Simulation summary

| Compound | Case | Theory | Isotropic ¹¹B hyperfine coupling constant [MHz] | ¹¹B anisotropic hyperfine constant b (A∥ = a + 2b) [MHz] | Nuclear quadrupole coupling constant of ¹¹B [MHz] | Voronoi atomic spin population ρ [electrons] |
|---|---|---|---|---|---|---|
| c-boron nitride | substitutional chromium on the boron site, charge +1, spin 1, about Td symmetry, nucleus: B with 4 N at 1.56 to 1.57 Å, 3.62 Å from the atom with the most spin, mean of 6 alike | DD-PBE0 on HSE06 geometries | 0.18 | 0.58 | -0.12 | 0.000 |